Computed values

When MnBeO2 (I-42d) (fixed BeMgO2 cell) is calculated with DD-r²SCANH, the total magnetic moment per atom is 1.25 μ_B/atom.

When Pd6TiY2 (P6/mmm) (fixed Y2TiCu6 cell) is calculated with HISS, the total magnetic moment per atom is 0.13 μ_B/atom.

We ran PBEsol on MnRh (Pm-3m) (spins parallel) and found that its total magnetic moment per atom is 2.03 μ_B/atom.

When AlAg3Mn2 (P4mm) is calculated with r2SCAN, the total magnetic moment per atom is 1.31 μ_B/atom.

When Fe5Si (C2/m) (spins ferromagnetic) is calculated with PBEsol, the total magnetic moment per atom is 1.61 μ_B/atom.

When CeLi3Sb2 (P-3m1) (+1.2% [11-20]/[1-100] shear strain) is calculated with HSE06, the total magnetic moment per atom is 0.17 μ_B/atom.

When V6GeGa (Pm-3) (at 6 GPa) is calculated with PBEsol, the total magnetic moment per atom is 0.15 μ_B/atom.

We ran r2SCAN on NiPdCo4 (Cm) and found that its total magnetic moment per atom is 1.41 μ_B/atom.

When RuScNa2O6 (P4/mmm) (P4/mmm-ordered, unlike-pair fraction 67%) is calculated with vdW-DF, the total magnetic moment per atom is 0.00 μ_B/atom.

When YFeB (P4/nmm) is calculated with vdW-DF-cx, the total magnetic moment per atom is 0.24 μ_B/atom.

We ran HISS on MnRh2Ni6 (C2/m) and found that its total magnetic moment per atom is 1.19 μ_B/atom.

When Cu3Co (I4/mmm) is calculated with LDA, the total magnetic moment per atom is 0.31 μ_B/atom.